Computed values

According to optB88-vdW//rev-vdW-DF2, CH2C(C)NH2* on the Mo/N-terminated β-Mo2N(001) surface (remark: the same calculation in rev-vdW-DF2 missed its lab check; the program warned about an electronic state) has a formation energy (against CH4(g), NH3(g) and H2(g)) of 1.81 eV.